Calculated properties

crystal; symmetry; case; theory; E_f [eV/atom]
YAgAs; P4/nmm; no spin; r2SCAN; -1.1
CaAuP; P63/mmc; -; r2SCAN; -1.0
ScW3ReB5; Cmcm; -; r2SCAN; -0.5
Al(OH)F2; I41/amd; -; PBE; -2.7